Formula & Symmetry & System & Method & Result \\
\hline
tetragonal Mg3ZrIr4 & P4/mmm, #123 & - & PBEsol & N(E) within ~0.2 eV of E_F 0.358 states/eV per atom; polycrystalline shear modulus in the Voigt-Reuss-Hill approximation 83.83 GPa; modulus of elasticity (Hill average) 216.5 GPa; elastic stiffness constant C11 301.4 GPa; elastic stiffness constant C12 85.90 GPa; elastic stiffness constant C13 135.5 GPa \\
rhombohedral ordered PbGe0.6Si0.4 & R3m, #160 & - & r2SCAN & N(E) within ~0.2 eV of E_F 0.375 states/eV per atom \\
LaAuGa6 & P4/mmm & +1% biaxial strain in the (100) plane & r²SCAN-L & N(E) within ~0.2 eV of E_F 0.275 states/eV per atom; ΔE vs. the undeformed cell -0.969 meV atom⁻¹; average in-plane normal stress (+ tensile, − compressive) 0.882 GPa \\
rhombohedral CuNiGe4 & R-3m, #166 & - & optPBE-vdW & N(E) within ~0.2 eV of E_F 0.399 states/eV per atom \\